* clean Co(0001) compared with amorphous SiO₂ with an OH density of 4.1 nm⁻², initial uptake of (cyclopentadienyl)trimethoxohafnium with no inhibitor, gas-phase precursor at a pressure of 10 Pa: transition-state theory on r2SCAN+rVV10 (no better than guessing on published processes) (remark: this method missed its lab check on sticking probabilities; first steps on ideal surfaces, not a film's selectivity; one patch of a glass that a learned potential made; the slab has a lower form; this approach missed its lab check on selectivity; uptake on Co(0001) may be too high) log10 of the uptake rate on Co(0001) over that on SiO2 (150 °C) 0.0, log10 of the uptake rate on Co(0001) over that on SiO2 (250 °C) 0.0, log10 of the uptake rate on Co(0001) over that on SiO2 (350 °C) 0.6